{"formula": "Cd5OSe4", "sg": "I-4m2", "xc": "hybrid DFT (HSE06)", "calculated E_g^dir [eV]": 1.261}
{"formula": "HfNi2Si2", "sg": "I4/mmm", "case": "at 10 GPa", "xc": "r2SCAN+rVV10", "near-Fermi-level density of states (DOS, window half-width ≈ 0.2 eV) [states/eV per atom]": 0.493}
{"formula": "BaPdAgIn", "sg": "R3m", "xc": "MACE-MPA-0 (machine-learned potential)", "formation energy per atom [eV per atom]": -0.46}
{"formula": "2H-tantalum(IV) sulfide", "sg": "P63/mmc", "case": "(0001) plane strained biaxially by -3%", "xc": "HSEsol", "calculated band gap E_g [eV]": 0.00}